rev-vdW-DF2 run on RuO₃_ads on ruthenium (101̄1) finished: shortest bond from adsorbate Ru to surface Ru = 2.45 angstrom, minimum adsorbate–surface O–Ru distance = 2.02 angstrom, r_max(Ru–O), adsorbate-internal bonds = 2.02 angstrom